HSE06+D3 run on C2MgN2Se2 [No. 14], at 4.5 GPa finished: distance from C to its farthest first-shell neighbor = 1.162 Å, volumetric change = -20.48 %